| formula | system | theory | remark | decadic logarithm of the barrier-crossing frequency per vacant site in s⁻¹ from the gas at 1 Torr and 25 °C | decadic logarithm of the barrier-crossing frequency per vacant site in s⁻¹ from the gas at 1 Torr and 250 °C | decadic logarithm of the barrier-crossing frequency per vacant site in s⁻¹ from the gas at 1 Torr and 600 °C | log10 of the rate constant in s⁻¹ for reaction from the adsorbed state at 25 °C | log10 of the rate constant in s⁻¹ for reaction from the adsorbed state at 250 °C |
|---|---|---|---|---|---|---|---|---|
| H-terminated Si(110) (one H per surface Si atom) | etch step Cl2(g) → Cl (on a further Si) + Cl (on the site's own Si and its neighbour H), with the surface's Si-H (the named bond) parted (the first reaction of Cl2 near the Si-H end group's bond of (*Si)(*SiH)2SiH), 1.25 nm² cell | transition-state theory on r²SCAN+rVV10 | this method missed its lab check on barriers; a lower path may exist; another bond may react more easily | 1.3 | 2.0 | 2.6 | 8.1 | 9.9 |